Computed values

| Formula | System | Method | Remark | Result |
|---|---|---|---|---|
| cubic NdS (100) covered by orthorhombic CoGe₂ (201) | - | r2SCAN+rVV10 | - | work of separation W_sep 1.58 J/m²; shortest nearest-neighbour distance across the interface 2.71 angstrom; ΔΦ (CoGe₂ relative to NdS) 2.47 eV |
| O interstitial at the Sc₃Si₅(112̄0)/Si(001) interface | at a coverage of 1.12 × 10¹⁴ atoms cm⁻² | DFT-r2SCAN | another sort of site lies lower; an idealized interface; this method failed its lab check | ΔE_seg (bulk Si → interface) -1.50 eV; energy of segregation to the interface from within Sc₃Si₅ -1.02 eV; solute partitioning energy from silicon into Sc₃Si₅ -0.47 eV; change in electron barrier height upon doping -0.01 eV |
| tetragonal AlInAs₂ (112) [zincblende (110)] on a tetragonal ZnSnAs₂ (110) substrate, lattice match 2 | - | r2SCAN+rVV10 with HSE06 band edges | not checked against measurements | valence band offset (AlInAs₂ relative to ZnSnAs₂) -0.28 eV; conduction band offset (AlInAs₂ relative to ZnSnAs₂) 0.48 eV |
| amorphous Lu0.9Zr0.1O1.55 on GaN | - | dielectric-dependent PBE0 | a learned potential made the glass | computed E_g (insulator) 5.789 eV |
| Zr (0001)/LaScO₃ (100) interface | - | r2SCAN+rVV10 with HSE06 band edges | - | barrier height Φ_Bn 1.44 eV |
| Cd (0001)/Co-ended CoSi (111) interface | - | r2SCAN+rVV10 | - | work of separation W_sep 1.68 J/m²; work of adhesion (capped at twice the metal surface energy) 0.92 J/m²; equilibrium contact angle 0 degrees; equilibrium interface separation d_eq 1.75 angstrom |
| tetragonal ZrO₂ (001) contacted by cubic ScRh₃ (100) | - | r2SCAN+rVV10 with HSE06 band edges | this method failed a lab check: a barrier's change between two metals on one substrate | barrier height Φ_Bn 0.82 eV; barrier height Φ_Bp 4.87 eV |
| HfO₂/Ni₃Co interface | - | r2SCAN with HSE06 band edges | a learned potential made the glass; doubtful | barrier height Φ_Bp 3.581 eV |